Calculated properties

We ran r²SCAN on Cr2NiIr9 (space group P4/mmm) and found that its net moment is 0.12 μB per atom.

When scheelite LiEuF4 is calculated with r²SCAN, the net moment is 0.00 μB per atom.

When AcPuTe2 (space group R-3m) is calculated with r2SCAN+rVV10, the net moment is 1.47 μB per atom.

We ran r²SCAN on Sr10InRu4O20 (space group I4/m) and found that its net moment is 0.26 μB per atom.

When Ce2Sb (space group I4/mmm) is calculated with r2SCAN+rVV10, the net moment is 0.05 μB per atom.

We ran r²SCAN on Y2NiRh4As3 (space group P-4m2) and found that its net moment is 0.07 μB per atom.

We ran r2SCAN+U on U2NpO6 (space group P-3m1) and found that its net moment is 0.78 μB per atom.

We ran r²SCAN on Ti3Co2Al3 (space group P-62m) and found that its net moment is 0.00 μB per atom.